DFT results

[GGA-PBEsol] Al3BN4 (P-43m), (001) plane strained biaxially by +2.4%: electron effective mass = 0.49 m₀
[SCAN] BiFe2AlO6 (R3): electron effective mass = 1.83 m₀
[GGA-PBE] hexagonal La2O3: G_Hill = 36.78 GPa, E_Hill = 99.66 GPa, second-order elastic constant C11 = 197.4 GPa, second-order elastic constant C12 = 118.5 GPa, second-order elastic constant C13 = 77.97 GPa
[r²SCAN] FeVN2 (R-3m): average DOS within approximately ±0.2 eV of the Fermi level = 0.820 states/eV per atom, mean Fermi speed = 2.533 10⁵ m/s
[r²SCAN] NaGaSiO4 (I212121), at a pressure of 3 GPa: electron effective mass = 0.42 m₀
[SevenNet-l3i5 (machine-learned potential)] TaWC2 (P4/mmm), (001) plane strained biaxially by +1.2% (remark: without LO-TO splitting): top zone-centre optical mode = 417 1/cm
[MACE-MPA-0+D3(BJ) (machine-learned potential)] In3GaP4 (P-4m2), (001) plane strained biaxially by +0.8% (remark: without LO-TO splitting): top zone-centre optical mode = 342 1/cm
[GGA-PBEsol] AgMn4O8 (R-3m), uniaxial [11-20] strain of +2.4%, laterally clamped (remark: doubtful): average DOS within approximately ±0.4 eV of the Fermi level = 0.338 states/eV per atom, DOS spin polarization near EF = -92.82 %